Computed values

[DFT-HSE06] Cd2SiO4 [R-3, No. 148]: calculated band gap = 3.35 eV
[DFT-HSE06] Na2ScInS4 [R-3m, No. 166]: calculated band gap = 2.87 eV
[r2SCANh] La16YIr15O48 [P-1, No. 2]: calculated band gap = 1.99 eV
[DFT-HSE06] Sr12AuTa7O32 [P1]: calculated band gap = 3.52 eV